PBEsol gives Rh8Co [I4/mmm] (remark: not the ground state; doubtful) a magnetic moment of 0.12 Bohr magnetons per atom. vdW-DF-C09 gives a neutral V-on-Au antisite in V2NiAu [P4/mmm] (32-atom cell, from the pure elements) (remark: doubtful: it includes the strain energy of another functional's geometry) an E_form of 0.36 eV.